First-principles data

Crystal & System & Method & Remark & ΔE‡_overall, largest rise from any state to a subsequent one, desorption step included [eV] \\
\hline
α-cristobalite SiO2(101) with 4.9 single silanols per nm² & reaction O-Hf(NEtMe)3* + H → O-Hf(NEtMe)2(NMeCHMe)* + H2 (hydrogen abstraction by a radical; following O-H* + Hf(NEtMe)4 → O-Hf(NEtMe)3* + HNEtMe; the grafted Hf is bonded to one O and one OH of the surface), 1.63 nm² cell & ωB97M-V//r2SCAN+rVV10 & not checked against measurements; no saddle was found & 0.17 \\